Calculated properties

| formula | case | method | remark | Bader charge on O in the ground state [e] | atoms-in-molecules (AIM) charge on O with the core vacancy present and its charge counted [e] | core-hole-induced increase in the adsorbate's Bader electron count (overestimates CT) | CLS_max − CLS_min for O 1s over like atoms (initial state) [eV] |
|---|---|---|---|---|---|---|---|
| a-SiO2 (4.1 Si-CH3/nm²) | O atom (in a molecule with no bond to the surface; bonded to C; one of 6 alike) of intact adsorbed dicobalt hexacarbonyl tert-butylacetylene, surface coverage 0.69 nm⁻² | r2SCAN on r2SCAN+rVV10 geometries | one small patch, and a learned potential made the glass | -1.14 | -0.69 | 0.03 | 0.15 |